Calculated properties

Q: What does r2SCAN on r2SCAN+rVV10 geometries give for an O atom (in a molecule with no bond to the surface; bonded to S; accepting an H bond from O; one of 2 alike) of intact adsorbed MeSO3H on Si(100)-(2×1), with one OH and one H on each dimer, and every OH on the same side of the row (coverage 0.85 per nm²) (remark: the surface is metastable, as it has a lower form; at best metastable, as a reacted form is lower)?
A: The net Bader charge of the oxygen atom in the ground state is -1.33 e, the Bader charge of O with the core hole (hole charge included) is -0.74 e and the extra electrons in the adsorbate's Bader volumes with the core hole relative to the ground state (overestimate of charge transfer) is 0.11.

Task: estimate the r²SCAN result for the Al-Sn pair (Al_{Ga}–Sn_{Ga}) in monoclinic Ga2O3 (charge +1, on the Ga site with 6 O at 1.94 to 2.07 Å, atom: Al with 6 O at 1.86 to 2.05 Å, part of the defect).
Answer: net Bader charge on Al in the ground state 2.53 e

Task: estimate the r2SCAN+rVV10 result for antipolar orthorhombic (Pbca) ZrO2 with Al on 6.25% of the cation sites, Si on 3.12% of the cation sites and compensating vacancies on 1.56% of the O sites (stress-free, one quasi-random Zr29Al2SiO63 cell).
Answer: effective coordination number (ECN) of Al 5.7, d_mean(Al), bond length 1.965 Å, effective coordination number (ECN) of Zr 6.7, d_mean(Zr), bond length 2.140 Å, effective coordination number (ECN) of Si 4.0 and d_mean(Si), bond length 1.660 Å

Task: estimate the PBEsol (partly with r2SCAN force constants) + T-matrix and Boltzmann transport result for interstitial Na (Na_{i}) in zinc-blende InP (space group F-43m, #216) (N_defect = 1e20 cm^-3, charge state +1, free-carrier scattering omitted) (remark: the same calculation in r2SCAN missed its lab check on dopants that give free carriers; the defect's scattering is probably a little low).
Answer: phonon thermal conductivity degradation (T = 300 K) 44 % and defect-induced thermal resistivity at 300 K 15 m K/kW

Task: estimate the HSE06 ΔSCF on r2SCAN+rVV10 geometries result for a C atom (bonded to 3 H and Al; one of 2 alike) of intact adsorbed AlMe3 on bare GaAs(110) (coverage 0.74 per nm²) (remark: its lab check passed, but had no case like this).
Answer: C 1s BE (vs. E_vac of the adsorbate-free surface, one-point calibration to experiment) 288.47 eV

Q: What does transition-state theory with Eckart tunneling on PBE0-D3(BJ)//ωB97X-D3(BJ) give for the gas-phase protolysis AlH(CH3)(OH) + H2O → AlH(OH)2 + CH4 (remark: the same calculation in ωB97M-V missed its lab check on rates; overstated, as the saddle lies below the reactants)?
A: The decadic logarithm of the reaction rate constant in cm³ per molecule per second at 100 °C in the high-pressure limit is -11.9, the decadic logarithm of the reaction rate constant in cm³ per molecule per second at 200 °C in the high-pressure limit is -12.1, the decadic logarithm of the reaction rate constant in cm³ per molecule per second at 300 °C in the high-pressure limit is -12.3 and the decadic logarithm of the reaction rate constant in cm³ per molecule per second at 400 °C in the high-pressure limit is -12.4.

Q: What does LAK on r2SCAN geometries give for an O atom (bonded to 3 Ga; 3.73 Å from the defect) at an O vacancy holding two H (charge +2; as one H on metal and a hydroxyl; the missing O was bonded to 2 Ga and 1 Zn; nearest metals Zn at 1.7 Å, Ga at 1.8 Å, Ga at 3.1 Å, Ga at 3.3 Å and Ga at 3.3 Å) in amorphous gallium zinc oxide with an atomic Ga:Zn ratio of 2:1 (remark: such values missed their lab check; a learned potential made the glass; includes a lasting rearrangement of the glass)?
A: The ¹⁷O QCC (C_Q) is 3.94 MHz.

Task: estimate the r²SCAN result for an In atom (bonded to 6 O; 3.31 Å from the defect) at interstitial H (charge +1; as a hydroxyl; nearest metals Zn at 2.3 Å, Ga at 2.4 Å, In at 2.6 Å, Ga at 3.0 Å and In at 3.0 Å) in amorphous In-Ga-Zn-O (In:Ga:Zn = 3:2:1) (remark: not checked against measurements; a learned potential made the glass; without the cell's charged background, about 0.2 eV higher per unit of positive charge; with the core hole its sign may differ).
Answer: ΔE_B(In 1s, initial state) with respect to the pristine-film In average 0.23 eV and In 1s binding energy shift in the initial-state approximation, relative to the same atom without the defect -0.02 eV